First-principles data

A15 trichromium silicide, Ag(Cr) center, 1 out of 24 by r2SCAN+rVV10 => density of states within about 0.4 eV of the Fermi level 0.713 states/eV per atom
BaPd₄Bi₂ [P4₂/mnm], V(Bi)⁰ center, supercell size: 28 atoms by HSE06 hybrid DFT => density of states within about 0.4 eV of the Fermi level 0.428 states/eV per atom